According to r2SCAN+rVV10, Rb2PrUS4 in P2/m (remark: 4f levels left out) has a non-4f contribution to the total magnetic moment of 3 μB per formula unit, a magnetization μ₀M without 4f moments of 0.15 T and a percent spin polarization at the Fermi level excluding 4f moments of 99. At the r2SCAN shifted to the HSE06 gap level, AgAuP3 in C2/m shows a refractive index n at 27° from [100] (λ = 589 nm) of 4.02, a refractive index along the b axis at 589 nm of 4.31 and a n (λ = 589 nm, E at 44° to c) of 5.15. According to r²SCAN, BaPd2In2 in I4/mmm has a closest Pd–In contact distance of 2.71 Å and a closest Ba–Pd contact distance of 3.50 Å. At the r²SCAN level, Na2ZrGe2O7 in P-1 shows a ∂Eg/∂p of 40.2 meV/GPa, a calculated V(dE_g/dV) of -3.17 eV, a calculated rate of change of the minimum vertical gap with the natural logarithm of volume of -3.17 eV and a bulk modulus (K) of 78.9 GPa. According to r2SCAN shifted to the HSE06 gap + SOC, BiAlCl6 in P21/c has a refractive index n at 34° from [100] (λ = 589 nm) of 1.89, a refractive index along the b axis at 589 nm of 1.94 and a n (λ = 589 nm, E at 38° to c) of 1.96. At the r2SCAN shifted to the HSE06 gap + SOC level, PbS2O3 in Pbca shows a threshold energy for direct absorption of 1 per micrometer of 4.13 eV, a calculated offset of the absorption onset above the band gap of 0.01 eV, a threshold energy for direct absorption of 10 per micrometer of 4.32 eV, a direct absorption coefficient at 589 nm of 0.00 per μm and a limiting efficiency of a 0.5-micrometre-thick solar cell based on the direct absorption spectrum of 0.0 %. At the r²SCAN level, Ti2Ni2IrPdAl2 in P-4m2 shows an average QTAIM atomic volume of Ti of 9.2 Å3, an average QTAIM atomic volume of Ni of 15.1 Å3, an average QTAIM atomic volume of Ir of 25.5 Å3, an average QTAIM atomic volume of Pd of 21.8 Å3 and an average QTAIM atomic volume of Al of 6.7 Å3. According to r2SCAN+U, Rb3MgMn2F9 in P-3m1 has an electron occupation of the 4p subshell per rubidium atom of 6.0, a DOS-weighted average of E − E_VBM over occupied Rb 4p states of -9.11 eV, an electron occupation of the 3d subshell per manganese atom of 5.1, a DOS-weighted average of E − E_VBM over occupied Mn 3d states of -1.54 eV, an electron occupation of the 2p subshell per fluorine atom of 5.8 and a DOS-weighted average of E − E_VBM over occupied F 2p states of -3.71 eV. According to r²SCAN, Pd2InSn in Imma has a density of electronic states at εF of 0.28 per eV per atom. At the HSE level, Ba3Ta2S7 in I4/mmm shows a calculated energy band gap of 0.00 eV. At the r²SCAN level, Ti5CrCo6 in Cmmm shows an intraband plasma frequency of 2.94 eV, a Fermi velocity vF (rms) of 3.28 ×10⁵ m/s, a ρ·λ of 20.2 ×10⁻¹⁶ Ω m², a lowest plasma frequency ωp of 2.55 eV, a ħω_p (max) of 3.17 eV and a best-axis ρλ of 17.1 ×10⁻¹⁶ Ω m². According to r2SCAN+rVV10, Cu2TaSe4 in P-42m has an average QTAIM atomic volume of Cu of 14.5 Å3, an average QTAIM atomic volume of Ta of 15.1 Å3 and an average QTAIM atomic volume of Se of 31.1 Å3.